According to r2SCAN+rVV10, MgAuScSiS₄ (P2₁/c) has a theoretical band gap of 1.24 eV.

At the r2SCAN+rVV10 level, IrMoO₅ (Cmc2₁) shows a theoretical band gap of 0.00 eV.

At the vdW-DF-cx level, La₂NI₃ (Cmme) shows a theoretical band gap of 1.69 eV.

According to r2SCAN+rVV10, GeTa2O7 (Cm) has a theoretical band gap of 2.84 eV.